Relaxed structures from a DFT study of the reaction Ge-H* + SiH2(NEt2)2 → Ge-NEt2* + SiH3(NEt2) (ligand's swap with surface hydrogen) on Ge(100)-(2×1), with one H on each dimer atom

They can include metastable forms and reference structures, such as a clean host or a free molecule. Learned potentials proposed many of the starting structures, and made any amorphous part.

A slab (C8Ge56H46N2Si), relaxed in r2SCAN+rVV10 with the first 32 atoms held:
113
Lattice="11.3135 0 0 0 11.3135 0 0 0 30" pbc="T T F"
H 3.677 0.849 6.007
H 9.331 0.846 6
H 4.808 1.98 6.007
H 10.467 1.982 6
H 0.846 3.674 6
H 6.505 3.677 6.007
H 1.982 4.811 6
H 7.637 4.808 6.007
H 3.674 6.503 6
H 9.334 6.505 6.007
H 4.811 7.639 6
H 10.465 7.637 6.007
H 0.849 9.334 6.007
H 6.503 9.331 6
H 1.98 10.465 6.007
H 7.639 10.467 6
Ge 2.828 0 6.937
Ge 8.485 0 6.937
Ge 0 2.828 6.937
Ge 5.657 2.828 6.937
Ge 2.828 5.657 6.937
Ge 8.485 5.657 6.937
Ge 0 8.485 6.937
Ge 5.657 8.485 6.937
Ge 1.414 1.414 8.352
Ge 7.071 1.414 8.352
Ge 4.243 4.243 8.352
Ge 9.899 4.243 8.352
Ge 1.414 7.071 8.352
Ge 7.071 7.071 8.352
Ge 4.243 9.899 8.352
Ge 9.899 9.899 8.352
Ge 11.288 0.023 9.757
Ge 2.808 2.85 9.758
Ge 8.508 2.806 9.759
Ge 0.022 5.633 9.757
Ge 5.636 5.676 9.758
Ge 2.851 8.463 9.757
Ge 8.464 8.51 9.757
Ge 5.679 11.293 9.759
Ge 4.244 1.417 11.087
Ge 7.073 4.241 11.087
Ge 9.899 7.071 11.08
Ge 1.411 9.899 11.078
Ge 4.244 7.069 11.249
Ge 9.896 1.413 11.257
Ge 1.412 4.237 11.252
Ge 7.077 9.906 11.254
Ge 2.818 0.004 12.439
Ge 8.484 5.663 12.444
Ge 0.001 8.482 12.441
Ge 5.667 2.821 12.454
Ge 8.487 0.005 12.728
Ge 11.309 2.826 12.718
Ge 2.828 5.652 12.704
Ge 5.663 8.487 12.701
Ge 1.491 1.33 14.013
Ge 6.993 1.497 14.034
Ge 4.328 4.164 13.992
Ge 9.811 4.328 13.999
Ge 7.155 7 14.002
Ge 1.334 7.143 13.993
Ge 9.989 9.814 14.001
Ge 4.161 9.979 13.975
Ge 3.363 2.302 15.25
Ge 2.318 8.998 15.241
Ge 5.106 0.518 15.252
Ge 7.947 3.387 15.269
Ge 6.179 5.143 15.257
Ge 10.783 6.185 15.258
Ge 9.024 7.957 15.26
Ge 0.551 10.751 15.254
H 5.413 0.106 16.697
H 8.894 0.409 16.653
H 3.012 2.694 16.695
H 8.335 3.07 16.721
H 5.797 5.523 16.7
H 11.162 5.805 16.703
H 8.657 8.344 16.699
H 2.702 8.627 16.686
H 0.193 11.073 16.712
H 10.685 1.888 17.09
H 6.174 9.114 17.454
Si 8.346 0.629 18.026
H 6.976 1.21 17.975
C 10.668 2.225 18.131
H 10.644 3.324 18.089
H 1.512 2.151 18.314
H 6.973 7.954 18.519
C 6.3 8.813 18.497
H 10.098 9.903 18.535
H 0.687 0.677 18.845
N 9.458 1.714 18.754
C 0.63 1.768 18.831
H 5.33 8.483 18.878
N 8.127 10.482 18.89
H 9.06 8.61 19.086
H 7.532 3.649 19.222
C 9.288 9.672 19.238
H 9.118 4.417 19.339
C 6.835 9.976 19.329
H 6.117 10.801 19.291
C 8.435 3.722 19.832
H 0.672 2.121 19.863
C 9.068 2.345 20.01
H 6.896 9.67 20.383
H 8.358 1.682 20.518
H 9.937 2.415 20.677
C 9.779 9.903 20.663
H 8.164 4.151 20.799
H 10.086 10.942 20.789
H 10.631 9.259 20.891
H 8.994 9.689 21.39

A slab (C8Ge56H46N2Si), relaxed in r2SCAN+rVV10 with the first 32 atoms held:
113
Lattice="11.3135 0 0 0 11.3135 0 0 0 30" pbc="T T F"
H 3.677 0.849 6.007
H 9.331 0.846 6
H 4.808 1.98 6.007
H 10.467 1.982 6
H 0.846 3.674 6
H 6.505 3.677 6.007
H 1.982 4.811 6
H 7.637 4.808 6.007
H 3.674 6.503 6
H 9.334 6.505 6.007
H 4.811 7.639 6
H 10.465 7.637 6.007
H 0.849 9.334 6.007
H 6.503 9.331 6
H 1.98 10.465 6.007
H 7.639 10.467 6
Ge 2.828 0 6.937
Ge 8.485 0 6.937
Ge 0 2.828 6.937
Ge 5.657 2.828 6.937
Ge 2.828 5.657 6.937
Ge 8.485 5.657 6.937
Ge 0 8.485 6.937
Ge 5.657 8.485 6.937
Ge 1.414 1.414 8.352
Ge 7.071 1.414 8.352
Ge 4.243 4.243 8.352
Ge 9.899 4.243 8.352
Ge 1.414 7.071 8.352
Ge 7.071 7.071 8.352
Ge 4.243 9.899 8.352
Ge 9.899 9.899 8.352
Ge 11.289 0.022 9.757
Ge 2.807 2.85 9.756
Ge 8.505 2.806 9.759
Ge 0.021 5.637 9.758
Ge 5.636 5.678 9.758
Ge 2.85 8.463 9.758
Ge 8.463 8.508 9.758
Ge 5.683 11.29 9.757
Ge 4.248 1.416 11.079
Ge 7.071 4.242 11.087
Ge 9.897 7.073 11.086
Ge 1.409 9.898 11.082
Ge 1.414 4.243 11.249
Ge 9.892 1.409 11.255
Ge 4.246 7.073 11.252
Ge 7.076 9.9 11.257
Ge 2.832 -0.001 12.43
Ge 8.485 5.658 12.448
Ge 5.66 2.825 12.451
Ge 11.305 8.491 12.451
Ge 11.309 2.827 12.701
Ge 2.831 5.657 12.705
Ge 5.664 8.484 12.713
Ge 8.484 11.31 12.73
Ge 1.496 1.335 13.976
Ge 6.982 1.492 14.02
Ge 4.325 4.166 13.999
Ge 9.818 4.318 13.998
Ge 7.159 6.991 14.012
Ge 1.332 7.147 13.989
Ge 9.982 9.819 14.029
Ge 4.161 9.98 13.989
Ge 3.342 2.308 15.245
Ge 2.3 9.01 15.239
Ge 0.558 10.787 15.246
Ge 5.094 0.54 15.251
Ge 7.955 3.361 15.262
Ge 6.189 5.126 15.265
Ge 10.794 6.174 15.256
Ge 9.032 7.937 15.274
H 5.409 0.162 16.703
H 2.961 2.674 16.691
H 8.351 2.993 16.698
H 5.811 5.5 16.712
H 11.179 5.795 16.698
H 8.673 8.273 16.729
H 2.661 8.631 16.686
H 7.963 11.094 16.701
H 0.251 11.182 16.694
H 10.884 2.148 17.201
H 6.357 9.471 17.183
H 6.503 1.883 17.86
H 9.907 10.296 17.906
Si 8.563 10.92 18.058
C 10.915 2.483 18.241
H 6.689 8.069 18.172
C 6.413 9.132 18.222
H 10.36 3.42 18.308
H 4.308 8.674 18.307
H 0.642 2.694 18.499
N 8.951 1.059 18.892
C 5.039 9.26 18.867
N 7.447 9.912 18.888
H 4.706 10.3 18.877
C 6.58 1.867 18.95
H 10.954 0.508 19.081
H 8.347 3.056 19.07
C 10.343 1.41 19.165
H 6.173 0.918 19.302
H 5.96 2.676 19.34
C 8.016 2.061 19.396
H 9.258 8.02 19.712
H 5.036 8.89 19.894
H 7.663 7.341 20.053
H 10.422 1.747 20.208
C 7.781 9.509 20.25
C 8.379 8.108 20.354
H 8.06 2.072 20.496
H 8.496 10.239 20.642
H 6.895 9.582 20.893
H 8.679 7.895 21.382

A slab (C8Ge56H46N2Si), relaxed in r2SCAN+rVV10 with the first 32 atoms held:
113
Lattice="11.3135 0 0 0 11.3135 0 0 0 30" pbc="T T F"
H 3.677 0.849 6.007
H 9.331 0.846 6
H 4.808 1.98 6.007
H 10.467 1.982 6
H 0.846 3.674 6
H 6.505 3.677 6.007
H 1.982 4.811 6
H 7.637 4.808 6.007
H 3.674 6.503 6
H 9.334 6.505 6.007
H 4.811 7.639 6
H 10.465 7.637 6.007
H 0.849 9.334 6.007
H 6.503 9.331 6
H 1.98 10.465 6.007
H 7.639 10.467 6
Ge 2.828 0 6.937
Ge 8.485 0 6.937
Ge 0 2.828 6.937
Ge 5.657 2.828 6.937
Ge 2.828 5.657 6.937
Ge 8.485 5.657 6.937
Ge 0 8.485 6.937
Ge 5.657 8.485 6.937
Ge 1.414 1.414 8.352
Ge 7.071 1.414 8.352
Ge 4.243 4.243 8.352
Ge 9.899 4.243 8.352
Ge 1.414 7.071 8.352
Ge 7.071 7.071 8.352
Ge 4.243 9.899 8.352
Ge 9.899 9.899 8.352
Ge 11.289 0.023 9.758
Ge 8.509 2.805 9.758
Ge 2.806 2.85 9.758
Ge 0.021 5.635 9.758
Ge 5.636 5.676 9.758
Ge 2.849 8.464 9.757
Ge 8.464 8.508 9.758
Ge 5.68 11.292 9.758
Ge 4.243 1.415 11.083
Ge 7.074 4.24 11.084
Ge 9.9 7.071 11.086
Ge 1.408 9.898 11.081
Ge 4.24 7.068 11.248
Ge 9.898 1.415 11.258
Ge 1.409 4.239 11.253
Ge 7.078 9.906 11.253
Ge 2.821 0.003 12.437
Ge 5.665 2.821 12.446
Ge 8.487 5.655 12.447
Ge 11.311 8.487 12.45
Ge 8.49 0.004 12.726
Ge 11.309 2.828 12.723
Ge 2.823 5.653 12.706
Ge 5.66 8.486 12.696
Ge 1.497 1.331 14.01
Ge 6.992 1.497 14.021
Ge 4.325 4.161 13.985
Ge 9.81 4.325 14.017
Ge 7.152 6.997 13.991
Ge 1.33 7.145 14.001
Ge 9.988 9.821 14.016
Ge 4.161 9.976 13.973
Ge 5.118 0.512 15.244
Ge 3.376 2.294 15.244
Ge 6.172 5.145 15.247
Ge 2.318 9.001 15.246
Ge 7.93 3.382 15.27
Ge 10.777 6.193 15.27
Ge 9.009 7.959 15.26
Ge 0.559 10.763 15.263
H 8.948 0.418 16.604
H 5.446 0.1 16.686
H 3.037 2.68 16.692
H 8.271 3.051 16.73
H 5.79 5.524 16.689
H 11.157 5.821 16.716
H 8.611 8.336 16.695
H 2.705 8.63 16.689
H 0.225 11.115 16.72
H 10.672 1.981 17.02
H 10.373 3.433 17.947
Si 8.484 0.535 18.021
C 10.624 2.367 18.043
H 7.073 1.01 18.059
H 1.423 2.789 18.136
H 10.355 9.785 18.251
H 7.134 8.736 18.483
H 0.985 1.184 18.743
N 9.572 1.646 18.741
C 0.676 2.231 18.702
H 6.358 10.281 18.795
N 8.427 10.352 18.858
H 9.423 8.524 19.028
C 7.184 9.639 19.112
C 9.658 9.595 19.079
H 7.775 3.593 19.466
H 0.675 2.626 19.72
H 9.377 4.276 19.762
C 9.242 2.125 20.081
C 8.657 3.533 20.107
C 10.367 9.915 20.39
H 10.665 10.964 20.409
H 8.523 1.422 20.514
H 11.266 9.303 20.499
C 6.979 9.236 20.567
H 10.126 2.078 20.73
H 6.013 8.742 20.688
H 7.75 8.54 20.9
H 8.364 3.804 21.123
H 9.719 9.731 21.248
H 7.005 10.111 21.22

A slab (C8Ge56H46N2Si), relaxed in r2SCAN+rVV10 with the first 32 atoms held:
113
Lattice="11.3135 0 0 0 11.3135 0 0 0 30" pbc="T T F"
H 3.677 0.848 6.007
H 9.331 0.846 6
H 4.808 1.98 6.007
H 10.467 1.982 6
H 0.846 3.674 6
H 6.505 3.677 6.007
H 1.982 4.811 6
H 7.637 4.808 6.007
H 3.674 6.503 6
H 9.334 6.505 6.007
H 4.811 7.639 6
H 10.465 7.637 6.007
H 0.848 9.334 6.007
H 6.503 9.331 6
H 1.98 10.465 6.007
H 7.639 10.467 6
Ge 2.828 0 6.937
Ge 8.485 0 6.937
Ge 0 2.828 6.937
Ge 5.657 2.828 6.937
Ge 2.828 5.657 6.937
Ge 8.485 5.657 6.937
Ge 0 8.485 6.937
Ge 5.657 8.485 6.937
Ge 1.414 1.414 8.352
Ge 7.071 1.414 8.352
Ge 4.243 4.243 8.352
Ge 9.899 4.243 8.352
Ge 1.414 7.071 8.352
Ge 7.071 7.071 8.352
Ge 4.243 9.899 8.352
Ge 9.899 9.899 8.352
Ge 11.288 0.023 9.757
Ge 2.807 2.85 9.758
Ge 8.508 2.806 9.759
Ge 0.022 5.633 9.758
Ge 5.636 5.676 9.758
Ge 2.851 8.464 9.757
Ge 8.464 8.51 9.757
Ge 5.679 11.293 9.759
Ge 4.243 1.416 11.087
Ge 7.072 4.24 11.086
Ge 9.899 7.072 11.08
Ge 1.41 9.899 11.079
Ge 4.243 7.069 11.249
Ge 9.896 1.414 11.257
Ge 1.411 4.237 11.252
Ge 7.077 9.907 11.254
Ge 2.817 0.004 12.44
Ge 8.484 5.663 12.443
Ge 0.001 8.483 12.442
Ge 5.667 2.821 12.452
Ge 8.487 0.005 12.727
Ge 11.309 2.826 12.719
Ge 2.827 5.652 12.704
Ge 5.662 8.487 12.7
Ge 1.49 1.329 14.015
Ge 6.993 1.498 14.032
Ge 4.327 4.163 13.99
Ge 9.812 4.329 14
Ge 7.154 7.001 13.999
Ge 1.334 7.144 13.994
Ge 9.988 9.815 14.002
Ge 4.161 9.979 13.974
Ge 3.366 2.3 15.25
Ge 2.319 8.999 15.242
Ge 5.109 0.517 15.25
Ge 7.944 3.389 15.266
Ge 6.177 5.145 15.253
Ge 10.782 6.188 15.258
Ge 9.022 7.958 15.259
Ge 0.551 10.751 15.258
H 8.874 0.425 16.633
H 5.421 0.101 16.693
H 3.015 2.693 16.695
H 8.329 3.076 16.719
H 5.796 5.523 16.696
H 11.161 5.81 16.703
H 8.652 8.344 16.697
H 2.703 8.628 16.687
H 0.193 11.073 16.716
H 10.678 1.882 17.074
H 6.152 9.119 17.434
Si 8.334 0.641 18.009
H 6.969 1.231 17.965
C 10.659 2.233 18.111
H 10.618 3.33 18.053
H 1.501 2.208 18.295
H 6.947 7.965 18.509
C 6.275 8.826 18.48
H 10.076 9.9 18.518
N 9.458 1.709 18.742
H 0.711 0.718 18.835
C 0.628 1.807 18.815
H 5.304 8.501 18.862
N 8.107 10.49 18.867
H 9.027 8.613 19.064
H 7.581 3.689 19.241
C 9.262 9.673 19.218
C 6.811 9.992 19.306
H 6.097 10.819 19.258
H 9.189 4.408 19.373
H 0.663 2.168 19.844
C 8.485 3.725 19.853
C 9.081 2.328 20.008
H 6.867 9.694 20.361
H 8.353 1.674 20.501
C 9.752 9.897 20.644
H 9.947 2.365 20.68
H 8.226 4.144 20.827
H 10.077 10.93 20.772
H 10.592 9.238 20.875
H 8.96 9.696 21.369

A slab (C4Ge56H33N), relaxed in r2SCAN+rVV10 with the first 32 atoms held:
94
Lattice="11.3135 0 0 0 11.3135 0 0 0 30" pbc="T T F"
H 3.677 0.849 6.007
H 9.331 0.846 6
H 4.808 1.98 6.007
H 10.467 1.982 6
H 0.846 3.674 6
H 6.505 3.677 6.007
H 1.982 4.811 6
H 7.637 4.808 6.007
H 3.674 6.503 6
H 9.334 6.505 6.007
H 4.811 7.639 6
H 10.465 7.637 6.007
H 0.849 9.334 6.007
H 6.503 9.331 6
H 1.98 10.465 6.007
H 7.639 10.467 6
Ge 2.828 0 6.937
Ge 8.485 0 6.937
Ge 0 2.828 6.937
Ge 5.657 2.828 6.937
Ge 2.828 5.657 6.937
Ge 8.485 5.657 6.937
Ge 0 8.485 6.937
Ge 5.657 8.485 6.937
Ge 1.414 1.414 8.352
Ge 7.071 1.414 8.352
Ge 4.243 4.243 8.352
Ge 9.899 4.243 8.352
Ge 1.414 7.071 8.352
Ge 7.071 7.071 8.352
Ge 4.243 9.899 8.352
Ge 9.899 9.899 8.352
Ge 11.289 0.022 9.757
Ge 2.807 2.85 9.758
Ge 8.505 2.811 9.759
Ge 0.02 5.634 9.758
Ge 5.638 5.678 9.759
Ge 2.853 8.463 9.755
Ge 8.463 8.507 9.759
Ge 5.68 11.289 9.758
Ge 4.245 1.413 11.082
Ge 7.076 4.25 11.093
Ge 9.897 7.069 11.086
Ge 1.415 9.898 11.077
Ge 4.249 7.075 11.249
Ge 9.893 1.413 11.25
Ge 1.412 4.241 11.252
Ge 7.07 9.898 11.257
Ge 2.825 0 12.439
Ge 5.663 2.823 12.446
Ge 0.002 8.485 12.44
Ge 8.478 5.675 12.466
Ge 11.307 2.824 12.707
Ge 2.836 5.658 12.699
Ge 5.663 8.481 12.721
Ge 8.486 11.31 12.716
Ge 1.487 1.327 13.994
Ge 6.989 1.492 14.016
Ge 4.325 4.161 13.987
Ge 9.813 4.319 14
Ge 7.16 7.008 14.049
Ge 1.348 7.152 13.988
Ge 9.983 9.811 14
Ge 4.158 9.983 13.996
Ge 3.341 2.311 15.243
Ge 5.098 0.545 15.254
Ge 7.949 3.363 15.27
Ge 6.175 5.123 15.261
Ge 10.834 6.148 15.259
Ge 9.087 7.935 15.315
Ge 2.299 9.016 15.256
Ge 0.532 10.777 15.258
H 7.168 9.63 16.296
H 5.422 0.175 16.711
H 2.97 2.688 16.688
H 8.33 2.991 16.714
H 5.769 5.469 16.704
H 11.247 5.734 16.683
H 2.678 8.632 16.698
H 0.174 11.157 16.704
H 8.887 11.289 16.919
N 8.783 8.52 17.027
C 7.722 9.496 17.234
H 8.416 5.808 17.636
C 8.26 10.845 17.696
H 7.448 0.226 17.921
H 6.988 9.112 17.957
H 10.232 7.454 18.083
C 9.185 7.752 18.195
C 8.33 6.519 18.464
H 7.276 6.782 18.568
H 8.873 10.733 18.593
H 9.154 8.422 19.063
H 8.648 6.01 19.377

A slab (C4Ge56H33N), relaxed in r2SCAN+rVV10 with the first 32 atoms held:
94
Lattice="11.3135 0 0 0 11.3135 0 0 0 30" pbc="T T F"
H 3.677 0.849 6.007
H 9.331 0.846 6
H 4.808 1.98 6.007
H 10.467 1.982 6
H 0.846 3.674 6
H 6.505 3.677 6.007
H 1.982 4.811 6
H 7.637 4.808 6.007
H 3.674 6.503 6
H 9.334 6.505 6.007
H 4.811 7.639 6
H 10.465 7.637 6.007
H 0.849 9.334 6.007
H 6.503 9.331 6
H 1.98 10.465 6.007
H 7.639 10.467 6
Ge 2.828 0 6.937
Ge 8.485 0 6.937
Ge 0 2.828 6.937
Ge 5.657 2.828 6.937
Ge 2.828 5.657 6.937
Ge 8.485 5.657 6.937
Ge 0 8.485 6.937
Ge 5.657 8.485 6.937
Ge 1.414 1.414 8.352
Ge 7.071 1.414 8.352
Ge 4.243 4.243 8.352
Ge 9.899 4.243 8.352
Ge 1.414 7.071 8.352
Ge 7.071 7.071 8.352
Ge 4.243 9.899 8.352
Ge 9.899 9.899 8.352
Ge 11.29 0.023 9.759
Ge 8.504 2.813 9.757
Ge 2.806 2.851 9.758
Ge 0.021 5.634 9.758
Ge 5.634 5.679 9.761
Ge 2.85 8.464 9.754
Ge 8.464 8.506 9.759
Ge 5.682 11.287 9.756
Ge 4.246 1.411 11.077
Ge 7.075 4.25 11.091
Ge 9.897 7.067 11.086
Ge 1.415 9.898 11.081
Ge 9.897 1.423 11.249
Ge 1.413 4.243 11.254
Ge 4.237 7.073 11.251
Ge 7.07 9.894 11.256
Ge 5.662 2.82 12.439
Ge 0.011 8.472 12.441
Ge 2.832 11.312 12.439
Ge 8.484 5.666 12.465
Ge 8.487 0.005 12.704
Ge 11.309 2.834 12.715
Ge 2.825 5.659 12.714
Ge 5.654 8.477 12.714
Ge 1.502 1.337 13.989
Ge 6.99 1.489 14.006
Ge 4.327 4.156 13.984
Ge 9.823 4.333 14.019
Ge 7.151 7.004 14.027
Ge 1.325 7.144 14.02
Ge 10.005 9.835 13.972
Ge 4.162 9.979 13.999
Ge 3.357 2.305 15.248
Ge 6.184 5.11 15.249
Ge 0.551 10.787 15.248
Ge 5.114 0.536 15.259
Ge 7.955 3.354 15.259
Ge 10.761 6.204 15.289
Ge 9.02 8.027 15.284
Ge 2.303 9.014 15.261
H 9.104 10.584 16.505
H 5.464 0.171 16.713
H 2.978 2.684 16.691
H 8.321 2.978 16.708
H 5.778 5.435 16.696
H 11.149 5.826 16.73
H 2.683 8.65 16.708
H 0.171 11.173 16.689
H 5.964 8.101 16.805
N 8.672 8.614 17
H 7.45 10.358 17.035
C 8.487 10.043 17.228
H 7.998 6.71 17.491
C 7.847 7.741 17.833
C 6.356 8.071 17.826
H 6.155 9.037 18.291
H 5.798 7.314 18.38
C 8.895 10.468 18.631
H 8.819 0.239 18.728
H 9.925 10.17 18.835
H 8.219 7.768 18.865
H 8.253 10.024 19.394

A slab (C4Ge56H33N), relaxed in r2SCAN+rVV10 with the first 32 atoms held:
94
Lattice="11.3135 0 0 0 11.3135 0 0 0 30" pbc="T T F"
H 3.677 0.849 6.007
H 9.331 0.846 6
H 4.808 1.98 6.007
H 10.467 1.982 6
H 0.846 3.674 6
H 6.505 3.677 6.007
H 1.982 4.811 6
H 7.637 4.808 6.007
H 3.674 6.503 6
H 9.334 6.505 6.007
H 4.811 7.639 6
H 10.465 7.637 6.007
H 0.849 9.334 6.007
H 6.503 9.331 6
H 1.98 10.465 6.007
H 7.639 10.467 6
Ge 2.828 0 6.937
Ge 8.485 0 6.937
Ge 0 2.828 6.937
Ge 5.657 2.828 6.937
Ge 2.828 5.657 6.937
Ge 8.485 5.657 6.937
Ge 0 8.485 6.937
Ge 5.657 8.485 6.937
Ge 1.414 1.414 8.352
Ge 7.071 1.414 8.352
Ge 4.243 4.243 8.352
Ge 9.899 4.243 8.352
Ge 1.414 7.071 8.352
Ge 7.071 7.071 8.352
Ge 4.243 9.899 8.352
Ge 9.899 9.899 8.352
Ge 11.291 0.021 9.757
Ge 2.807 2.85 9.759
Ge 8.506 2.809 9.757
Ge 0.022 5.634 9.759
Ge 5.636 5.679 9.758
Ge 2.851 8.463 9.754
Ge 8.463 8.507 9.759
Ge 5.679 11.291 9.758
Ge 4.243 1.414 11.085
Ge 7.075 4.247 11.087
Ge 9.898 7.069 11.085
Ge 1.417 9.899 11.08
Ge 9.896 1.414 11.249
Ge 4.244 7.074 11.248
Ge 1.414 4.242 11.254
Ge 7.067 9.897 11.256
Ge 5.66 2.829 12.445
Ge 0.005 8.483 12.44
Ge 2.828 11.312 12.447
Ge 8.48 5.666 12.456
Ge 8.484 0.001 12.71
Ge 11.311 2.823 12.709
Ge 2.836 5.658 12.706
Ge 5.657 8.479 12.717
Ge 1.492 1.33 14
Ge 6.989 1.497 14.007
Ge 4.328 4.163 13.998
Ge 9.817 4.319 13.998
Ge 7.159 7.005 14.026
Ge 1.344 7.153 13.996
Ge 9.992 9.826 13.992
Ge 4.16 9.98 14.006
Ge 5.112 0.543 15.258
Ge 3.35 2.307 15.251
Ge 7.954 3.362 15.266
Ge 6.187 5.129 15.262
Ge 10.815 6.159 15.256
Ge 9.077 7.954 15.274
Ge 2.295 9.017 15.267
Ge 0.531 10.784 15.267
H 7.968 10.268 16.272
H 5.466 0.186 16.712
H 2.979 2.681 16.697
H 8.334 2.982 16.71
H 5.8 5.489 16.708
H 11.205 5.769 16.693
H 2.671 8.635 16.71
H 0.148 11.163 16.707
N 8.74 8.486 17.012
H 6.762 9.257 17.062
C 7.809 9.603 17.131
H 8.608 6.444 17.526
C 8.574 7.428 18.012
C 7.992 10.407 18.41
H 7.319 11.266 18.411
H 7.572 7.501 18.458
H 9.019 10.767 18.49
H 10.633 7.362 18.647
C 9.644 7.47 19.095
H 7.767 9.808 19.294
H 9.624 8.418 19.634
H 9.499 6.659 19.813

A slab (C4Ge56H33N), relaxed in r2SCAN+rVV10 with the first 32 atoms held:
94
Lattice="11.3135 0 0 0 11.3135 0 0 0 30" pbc="T T F"
H 3.677 0.848 6.007
H 9.331 0.846 6
H 4.808 1.98 6.007
H 10.467 1.982 6
H 0.846 3.674 6
H 6.505 3.677 6.007
H 1.982 4.811 6
H 7.637 4.808 6.007
H 3.674 6.503 6
H 9.334 6.505 6.007
H 4.811 7.639 6
H 10.465 7.637 6.007
H 0.848 9.334 6.007
H 6.503 9.331 6
H 1.98 10.465 6.007
H 7.639 10.467 6
Ge 2.828 0 6.937
Ge 8.485 0 6.937
Ge 0 2.828 6.937
Ge 5.657 2.828 6.937
Ge 2.828 5.657 6.937
Ge 8.485 5.657 6.937
Ge 0 8.485 6.937
Ge 5.657 8.485 6.937
Ge 1.414 1.414 8.352
Ge 7.071 1.414 8.352
Ge 4.243 4.243 8.352
Ge 9.899 4.243 8.352
Ge 1.414 7.071 8.352
Ge 7.071 7.071 8.352
Ge 4.243 9.899 8.352
Ge 9.899 9.899 8.352
Ge 11.289 0.022 9.757
Ge 8.504 2.812 9.759
Ge 2.806 2.85 9.757
Ge 0.019 5.635 9.758
Ge 5.638 5.678 9.759
Ge 2.853 8.463 9.755
Ge 8.463 8.507 9.76
Ge 5.68 11.288 9.757
Ge 4.245 1.412 11.08
Ge 7.076 4.251 11.095
Ge 9.896 7.069 11.087
Ge 1.416 9.898 11.076
Ge 9.893 1.415 11.25
Ge 1.411 4.242 11.251
Ge 4.25 7.075 11.25
Ge 7.069 9.897 11.257
Ge 2.826 0 12.438
Ge 5.662 2.821 12.442
Ge 0.005 8.483 12.438
Ge 8.476 5.677 12.471
Ge 11.306 2.826 12.709
Ge 2.835 5.657 12.697
Ge 5.664 8.48 12.724
Ge 8.485 11.312 12.713
Ge 1.486 1.327 13.993
Ge 6.988 1.492 14.014
Ge 4.322 4.158 13.981
Ge 9.813 4.322 14.004
Ge 1.348 7.152 13.989
Ge 9.985 9.814 13.992
Ge 4.158 9.983 13.996
Ge 7.159 7.01 14.058
Ge 3.341 2.31 15.241
Ge 5.098 0.545 15.254
Ge 7.946 3.363 15.269
Ge 6.167 5.119 15.257
Ge 10.832 6.153 15.262
Ge 9.093 7.947 15.313
Ge 2.298 9.017 15.256
Ge 0.53 10.778 15.257
H 7.389 9.849 16.191
H 5.432 0.176 16.71
H 2.97 2.69 16.686
H 8.325 2.992 16.715
H 5.748 5.456 16.698
H 11.245 5.744 16.688
H 2.677 8.635 16.699
H 0.17 11.161 16.701
N 8.834 8.591 17.02
C 7.769 9.575 17.183
H 9.03 0.011 17.3
H 8.292 5.87 17.545
H 6.909 9.143 17.718
C 8.251 10.837 17.889
H 7.428 0.228 18.028
H 10.149 7.413 18.123
C 9.116 7.766 18.187
C 8.182 6.576 18.373
H 7.138 6.891 18.406
H 8.666 10.607 18.872
H 9.072 8.412 19.071
H 8.406 6.041 19.299

A slab (C4Ge56H33N), relaxed in r2SCAN+rVV10 with the first 32 atoms held:
94
Lattice="11.3135 0 0 0 11.3135 0 0 0 30" pbc="T T F"
H 3.677 0.849 6.007
H 9.331 0.846 6
H 4.808 1.98 6.007
H 10.467 1.982 6
H 0.846 3.674 6
H 6.505 3.677 6.007
H 1.982 4.811 6
H 7.637 4.808 6.007
H 3.674 6.503 6
H 9.334 6.505 6.007
H 4.811 7.639 6
H 10.465 7.637 6.007
H 0.849 9.334 6.007
H 6.503 9.331 6
H 1.98 10.465 6.007
H 7.639 10.467 6
Ge 2.828 0 6.937
Ge 8.485 0 6.937
Ge 0 2.828 6.937
Ge 5.657 2.828 6.937
Ge 2.828 5.657 6.937
Ge 8.485 5.657 6.937
Ge 0 8.485 6.937
Ge 5.657 8.485 6.937
Ge 1.414 1.414 8.352
Ge 7.071 1.414 8.352
Ge 4.243 4.243 8.352
Ge 9.899 4.243 8.352
Ge 1.414 7.071 8.352
Ge 7.071 7.071 8.352
Ge 4.243 9.899 8.352
Ge 9.899 9.899 8.352
Ge 11.29 0.021 9.759
Ge 8.506 2.81 9.757
Ge 2.805 2.852 9.756
Ge 0.018 5.639 9.759
Ge 5.636 5.68 9.759
Ge 2.846 8.465 9.757
Ge 8.464 8.506 9.76
Ge 5.686 11.285 9.753
Ge 4.248 1.408 11.066
Ge 7.077 4.25 11.088
Ge 9.898 7.073 11.094
Ge 1.406 9.893 11.089
Ge 9.896 1.416 11.25
Ge 1.41 4.247 11.25
Ge 4.24 7.074 11.25
Ge 7.074 9.896 11.258
Ge 5.661 2.818 12.428
Ge 2.839 11.309 12.429
Ge 8.489 5.659 12.466
Ge 11.311 8.481 12.466
Ge 8.489 0.001 12.715
Ge 11.307 2.833 12.706
Ge 2.823 5.664 12.706
Ge 5.655 8.482 12.715
Ge 1.507 1.339 13.965
Ge 6.987 1.494 13.998
Ge 4.318 4.15 13.964
Ge 9.827 4.327 14.022
Ge 7.14 6.986 14.021
Ge 1.331 7.144 14.022
Ge 9.985 9.831 14.022
Ge 4.163 9.983 13.999
Ge 3.355 2.302 15.237
Ge 6.163 5.097 15.24
Ge 0.559 10.807 15.241
Ge 5.118 0.54 15.254
Ge 7.949 3.355 15.259
Ge 10.774 6.197 15.286
Ge 8.98 7.99 15.302
Ge 2.302 9.021 15.261
H 5.764 8.371 16.489
H 8.627 11.214 16.518
H 5.478 0.182 16.705
H 2.971 2.688 16.676
H 8.306 2.978 16.708
H 5.726 5.422 16.678
H 11.166 5.807 16.725
H 2.678 8.665 16.711
H 0.232 11.243 16.678
N 8.483 8.486 16.996
H 7.447 6.713 17.372
H 10.264 9.505 17.379
C 6.043 8.328 17.547
C 8.659 10.919 17.571
C 7.448 7.757 17.707
C 9.221 9.509 17.716
H 5.978 9.341 17.948
H 7.643 10.984 17.964
H 9.281 0.329 18.105
H 5.307 7.706 18.064
H 7.715 7.726 18.771
H 9.252 9.23 18.777
